Calculated properties

Al₆Fe₅ [Immm, No. 71], +1% biaxial strain in the (010) plane by DFT (PBEsol) -> distance from Al to its farthest first-shell neighbor 3.111 Å, strain along the (010) plane normal -1.099 %
F₃Ga₂ [C2/m, No. 12], at 16 GPa by DFT-LDA -> harmonic mean of the directional hole effective masses 1.214 m₀
Mo₃NbS₈ [Imm2, No. 44] by r2SCAN+D3(BJ)-ATM (remark: doubtful: it includes the strain energy of another functional's geometry) -> ΔEf -1.11 eV atom⁻¹
ordered InTa₀.₅Nb₀.₅O₄ [P2, No. 3] by HSE06 hybrid DFT -> calculated energy band gap 4.96 eV
WZn₇ [I4/mmm, No. 139] by DFT (PBEsol) -> ρ_calc 9.617 g cm⁻³, mean NN distance 2.642 Å, a-axis length 3.851 Å, lattice constant c 14.94 Å, Zn-site bond length averaged over the 12 nearest neighbours 2.694 Å
CaO₃Pd [P6₃mc, No. 186] by evGW0@r2SCAN -> calculated minimum vertical band gap 3.952 eV
La₂O₅Se [Aem2, No. 39] by r2SCAN+D3(BJ) (remark: doubtful) -> effective mass of electrons 2.90 m₀
ordered Sr₂InZn₃Sn₁.₅Ge₂.₅ [Fmm2, No. 42], -1.5% biaxial strain in the (001) plane by r2SCAN meta-GGA -> cell volume per atom 22.6 Å^3/atom
ordered Ga₀.₆Al₀.₄As [I4̄m2, No. 119] by r2SCAN meta-GGA -> a-axis length 4.014 Å, lattice constant c 28.30 Å, ρ_calc 4.645 g cm⁻³, mean NN distance 2.454 Å, d_min(Al–first shell) 2.454 Å, distance from Al to its farthest first-shell neighbor 2.457 Å
BCaNPd [P4/nmm, No. 129], +1% biaxial strain in the (110) plane by r2SCAN meta-GGA -> average in-plane stress (tensile positive) 2.909 GPa
CH4N2O [P21212], at 2 GPa by PBEsol+D3(BJ) -> calculated minimum vertical band gap 5.351 eV
GaInO₃ [Cmc2₁, No. 36], +2% biaxial strain in the (010) plane by HSE06+D3 -> calculated minimum vertical band gap 3.278 eV, strain energy 8.656 meV per atom, average in-plane stress (tensile positive) 5.542 GPa [experiment: unstrained GaInO3 (β-Ga2O3 type, C2/m): band gap 3.3 eV (approximate)]
CSn [P6₃mc, No. 186], -0.8% uniaxial strain along [11-20] by HSE06@PBE -> calculated energy band gap 1.57 eV
BaF₆Ni [R3̄m, No. 166], +1.5% biaxial strain in the (0001) plane by r2SCAN meta-GGA -> cell volume per atom 13.7 Å^3/atom
AlCuMg₂ [P6₃/mmc, No. 194] by SevenNet-l3i5 (machine-learned potential) -> bulk modulus B 66 GPa
MoNiV₂ [P4/mmm, No. 123], at 1.5 GPa by r2SCAN meta-GGA -> cell volume per atom 13.0 Å^3/atom